Simulation summary

compound  symmetry  functional  remark  mixing energy relative to MgHfAs2 and MgHfP2 in the R-3m structure [meV/atom]
MgHfAsP  P2/m  optB88-vdW  doubtful: it includes the strain energy of another functional's geometry  11.12